MACE-MPA-0 (machine-learned potential) run on ordered Sc₀.₆₂₅In₀.₃₇₅N (Pmmm, no. 47), point defect Vac_{N}⁰ (site 3 of 4), relative to the pure elements, supercell of 32 atoms finished: formation energy E_f = 2.36 eV
r2SCAN run on RuIr₃O₈ (R3̄, no. 148), point defect Ru_{Ir}⁰, relative to the pure elements, supercell of 24 atoms (remark: doubtful) finished: formation energy E_f = -0.83 eV
PBEsol run on CsRbLa2O4 (P-6m2), neutral O vacancy (site 1 of 2), 32-atom cell, from the pure elements finished: formation energy E_f = 6.45 eV
r2SCAN run on Ga7P3Sb4 (Cm), neutral Ga vacancy (site 7 of 7), 42-atom cell, from the pure elements finished: formation energy E_f = 1.68 eV
vdW-DF run on Li₃Tl (Fm3̄m, no. 225), point defect Vac_{Li}⁰ (next to 4 Li and 4 Tl), supercell of 32 atoms, under lithium-rich conditions (remark: doubtful: it includes the strain energy of another functional's geometry) finished: formation energy E_f = 0.77 eV
HSE06 run on Zr₂Ta₃WC₆ (P3̄m1, no. 164), point defect Oᵢ⁰, relative to the pure elements, supercell of 36 atoms (remark: doubtful: it includes the strain energy of another functional's geometry) finished: formation energy E_f = 1.39 eV
PET-OMat-S (machine-learned potential) run on ZrTiCSe (P6̄m2, no. 187), point defect Vac_{Se}⁰ (next to 6 Zr), relative to the pure elements, supercell of 32 atoms finished: formation energy E_f = 3.13 eV
PET-OMat-S (machine-learned potential) run on BaMgAgGa (R3m, no. 160), point defect Xeᵢ⁰, relative to the pure elements, supercell of 32 atoms finished: formation energy E_f = 2.07 eV